When C2SiTi [P3m1] is calculated with PET-MAD-S 1.6 (machine-learned potential), the formation energy per atom is -0.3 eV per atom.

When lanthanum lutetium oxide [P3m1] is calculated with SevenNet-l3i5+D3(BJ) (machine-learned potential) (remark: without LO-TO splitting), the maximum zone-center phonon frequency (no LO-TO splitting) is 517 cm^-1.

We ran GGA-PBEsol on a sheet of CuTe2Cl (+3.6% biaxial strain in its plane) and found that its calculated direct gap Eg,dir is 1.210 eV.

We ran PET-MAD-S 1.6 (machine-learned potential) on O6Si2Zr [C222] and found that its atomic volume is 17 Å³ per atom.

When cubic potassium hexabromostannate [Fm-3m] is calculated with AM05, the calculated E_gap is 1.2 eV.

When GeSn3 [C2/m] is calculated with GGA-PBE, the formation energy per atom is 0.1 eV per atom.

When PdPtSi2 [Pmn21] (sheared by +1.12% between the [001] and [100] axes) is calculated with GGA-PBE, the calculated E_gap is 0.0 eV.

When CdSiN2 [P3m1] (on the lattice of ZnSiN2) is calculated with GGA-PBE, the mean NN distance is 1.771 angstrom and the Cd-site bond length averaged over the 4 nearest neighbours is 2.072 angstrom.